Computed values

Q: What does PBEsol ΔSCF on r2SCAN+rVV10 geometries give for a surface Cu atom (bonded to 11 Cu, and to Si of the adsorbate; 1.2 Å below the adsorbate-free surface's top heavy atom) beside the adsorbed product of the step SiH2Cl2 → SiH2Cl* + Cl* on clean (110) surface of copper (coverage 0.93 × 10¹⁴ cm⁻²) (remark: its lab check passed, but had no case like this; the product may have lower forms)?
A: The Cu 2p3/2 binding energy (referenced to the Fermi level, calibrated to one measured line) is 933.10 eV and the copper 2p3/2 core-electron binding energy shift (ΔCEBE) from the same level in the substrate is 0.29 eV.